* monoclinic Ag3Br6ClI2 (space group C2/m): DFT (r2SCAN) hole mass (harmonic mean over directions) 1.109 m_e, energy of mixing from AgIBr2 and AgClBr2 in the C2/m structure 3.845 meV/atom